DFT results

| formula | space group | case | functional | result |
|---|---|---|---|---|
| Y2PdGa7 | C222, no. 21 | substitutional Hf impurity at the Y site (HfY), site fraction 1/6 | optB88-vdW | near-Fermi-level density of states (DOS, window half-width ≈ 0.4 eV) 0.354 states/eV per atom |
| YbNi2Sn | Pm-3m | - | DFT-HSE06 | theoretical E_gap 0.00 eV |